Computed values

Formula; System; Method; Remark; ¹⁷O quadrupole coupling constant (C_Q) [MHz]
amorphous InGaZnO4 generated with a cooling rate of 270 K/ps; "O atom (bonded to 3 Ga; to 1 In and 3 Ga without the defect; 3.61 Å from the defect) at interstitial H (charge -1; as a hydroxyl; nearest metals Ga at 2.5 Å, Ga at 2.6 Å, Zn at 2.6 Å, In at 2.7 Å and Ga at 2.8 Å)"; LAK on r2SCAN geometries; "such values missed their lab check; a learned potential made the glass; it may ionize in a larger cell; metals trap two of the electrons, and in HSE06 such forms are almost never as stable as charge +1; includes a lasting rearrangement of the glass"; 3.12